r2SCAN+rVV10 run on clean a-InGaZnO4 slab, surface O atom (bonded to 2 Ga; 0.4 Å below the surface's top heavy atom) (remark: one small patch, and a learned potential made the glass) finished: minimum bond distance r_min(O–Ga) = 1.81 Å, maximum O–Ga bond length = 1.82 Å